a-InGaZnO (In:Ga:Zn = 1:3:2), Ga atom (bonded to 4 O; 3.75 Å from the defect) at an O vacancy holding one H (charge +1; as H on metal; the missing O was bonded to 2 In, 1 Ga and 1 Zn; nearest metals Ga at 1.7 Å, In at 2.1 Å, In at 2.6 Å, Zn at 2.6 Å and Ga at 3.7 Å) by LAK on r2SCAN geometries (remark: such values missed their lab check; a learned potential made the glass) -> ⁷¹Ga NMR quadrupolar coupling parameter C_Q -16.9 MHz
ReO<sub>2</sub>F + F⁻ channel of DEA to gaseous ReO<sub>2</sub>F<sub>2</sub> by B2GP-PLYP-D3(BJ)//ωB97X-D3(BJ) (remark: not checked against measurements) -> thermodynamic threshold energy at 0 K 0.81 eV
an isolated pair of neutral Ge and Nb atoms, lowest electronic state found, head-on collision, by centre-of-mass energy by scalar-relativistic PBE0 (remark: not checked against measurements) -> minimum approach distance at an energy of 1 eV 1.844 Å, minimum approach distance at an energy of 3 eV 1.758 Å, minimum approach distance at an energy of 10 eV 1.589 Å, minimum approach distance at an energy of 30 eV 1.365 Å, minimum approach distance at an energy of 100 eV 1.094 Å, minimum approach distance at an energy of 300 eV 0.844 Å
polar orthorhombic (Pca21) HfO2 with In on 3.12% of the cation sites and Ta on 3.12% of the cation sites, stress-free, one quasi-random Hf30InTaO64 cell by r2SCAN+rVV10 -> CN_eff(In) 6.7, average bond length of In 2.196 Å, CN_eff(Hf) 6.8, average bond length of Hf 2.131 Å, CN_eff(Ta) 6.6, average bond length of Ta 2.046 Å